Calculated properties

| compound | case | method | remark | core-level Hf 4f binding-energy shift (relative to the mean line inside the monoclinic HfO2 without the defect) [eV] | initial-state part of the Hf 4f shift (relative to the mean line inside the monoclinic HfO2 without the defect) [eV] | final-state (screening) part of the Hf 4f shift (relative to the mean line inside the monoclinic HfO2 without the defect) [eV] |
|---|---|---|---|---|---|---|
| m-HfO2(001)/a-SiO2 heterostructure | Hf atom (bonded to 6 O at 1.94 to 2.58 Å; 2.3 Å from the defect's centre; 1.0 Å into the monoclinic HfO2 from the interface) at an O vacancy (charge 0; 2.6 Å into the monoclinic HfO2 from the interface) in a stack | PBEsol ΔSCF on HSE06 geometries | atoms' shifts narrowly missed their lab check; one small model of the interface; the frozen core made Hf's shifts 21% too large in test molecules | -0.55 | -0.40 | -0.15 |